Calculated properties

formula; space group; case; functional; remark; ΔEf relative to the most stable H site (Ti-rich limit set by E_f = 0 for a native defect) [eV]; ΔEf relative to the most stable H site (Si-rich limit set by E_f = 0 for a native defect) [eV]; ΔEf relative to the most stable H site (midpoint chemical potentials) [eV]
orthorhombic TiSi2; Fddd; H_i center, a < b < c axis setting; RPBE; not checked against measurements; 0.00; 0.00; 0.00